First-principles data

- Zn₅S₃Se₂ (space group C2): DFT-r2SCAN a-axis length 12.29 angstrom, cell parameter along the b axis 5.498 angstrom, cell length c 8.692 angstrom, calculated density 4.644 g/cm³, mean NN distance 2.358 angstrom, conventional-cell β 135.0 degrees
- ferroelectric lithium tantalate (space group R3c): DFT (LDA) average high-frequency dielectric constant 5.116, n_∞ (orientational average) 2.262, optical anisotropy Δn (n_e − n_o) 0.018; vs experimental value: electronic permittivity 4.527 (single crystal, along c, 300 K, polarized infrared reflectivity), refractive index 2.18, size of the birefringence 0.002 (at 632.8 nm)